Sc2Zr2Co3 (space group I213) by r2SCAN => heat of formation -0.10 eV atom⁻¹
HfTa2Al4 (space group I4/mmm) by r2SCAN => heat of formation -0.36 eV atom⁻¹
MoMn2GeN (space group P4/mmm) by r2SCAN => heat of formation -0.27 eV atom⁻¹
Ta5Nb4Pt (space group P4/mmm) by r2SCAN => heat of formation -0.14 eV atom⁻¹
K3V(O2)4 (space group I-42m) by r2SCAN => heat of formation -1.43 eV atom⁻¹
Sr2Pd6Sb3 (space group P-62m) by r2SCAN => heat of formation -0.70 eV atom⁻¹
Fr3TeF8 (space group I-42m) by r2SCAN => heat of formation -2.52 eV atom⁻¹
HfRhCu4 (space group F-43m) by r2SCAN => heat of formation -0.30 eV atom⁻¹
KCdBr2F (space group P21/m) by r2SCAN+rVV10 => heat of formation -1.85 eV atom⁻¹
Sc2Co2Ge (space group Immm) by r2SCAN => heat of formation -0.46 eV atom⁻¹
Ag2Au5Zn2In (space group P4/mbm) by r2SCAN => heat of formation -0.12 eV atom⁻¹
Sc2Fe2Co15 (space group R-3m) by r2SCAN => heat of formation -0.09 eV atom⁻¹
La3PI3 (space group I4132) by r2SCAN+rVV10 => heat of formation -1.71 eV atom⁻¹
PaNpN2Se (space group I4mm) by r2SCAN => heat of formation -1.94 eV atom⁻¹
LaPdAl3 (space group Pnma) by r2SCAN => heat of formation -0.70 eV atom⁻¹
YFe6As4 (space group P-6m2) by r2SCAN => heat of formation -0.26 eV atom⁻¹
ScTiCo2 (space group P4/mmm) by r2SCAN => heat of formation -0.38 eV atom⁻¹
TaNbWMo (space group P4mm) by r2SCAN => heat of formation -0.12 eV atom⁻¹
Ni7Ir2Cu2 (space group P-1) by r2SCAN => heat of formation 0.04 eV atom⁻¹
FrP7 (space group Pbcm) by r2SCAN+rVV10 => heat of formation -0.24 eV atom⁻¹
Y2W2Si2C (space group C2/m) by r2SCAN => heat of formation -0.61 eV atom⁻¹
TiVCAs (space group P-3m1) by r2SCAN => heat of formation -0.84 eV atom⁻¹
Cs6Au3H2Cl (space group C2/m) by r2SCAN+rVV10 => heat of formation -0.58 eV atom⁻¹
ScIr6Ga5 (space group Cmmm) by r2SCAN => heat of formation -0.59 eV atom⁻¹